First-principles data

When thallium cadmium fluoride fluoroperovskite (#221) is calculated with SevenNet-l3i5 (machine-learned potential), the formation energy from the elements is -2.07 eV/atom. When Nb2AgCo3 (R-3m) is calculated with MACE-MPA-0 (machine-learned potential), the formation energy from the elements is 0.17 eV/atom. We ran PBEsol on rhombohedral AgCu2In4 (#166) and found that its formation energy from the elements is 0.01 eV/atom. We ran r²SCAN+rVV10 on hexagonal CuNiSn (#189) and found that its formation energy from the elements is 0.08 eV/atom. We ran PBEsol on Pb2CdSnS4 (R-3m) and found that its formation energy from the elements is -0.53 eV/atom. When orthorhombic CrAs2 (chromium diarsenide) (#36) is calculated with OFR2, the formation energy from the elements is -0.08 eV/atom. We ran r2SCAN on Fe3B2 (P4/mbm) (remark: doubtful: it includes the strain energy of another functional's geometry) and found that its formation energy from the elements is -0.20 eV/atom. When tetragonal YPt2Sn2 (#139) is calculated with r2SCAN, the formation energy from the elements is -0.70 eV/atom. We ran r2SCAN on trigonal Ta2NbSiC4 (#156) and found that its formation energy from the elements is -0.08 eV/atom. We ran r2SCAN on rhombohedral MoFeCo4Al2 (#166) and found that its formation energy from the elements is -0.33 eV/atom. When hexagonal ZrNiGa (#194) is calculated with revTPSS (remark: doubtful: it includes the strain energy of another functional's geometry), the formation energy from the elements is -0.62 eV/atom. When HfGe2Si3N8 (Cc) is calculated with PBEsol, the formation energy from the elements is -0.86 eV/atom.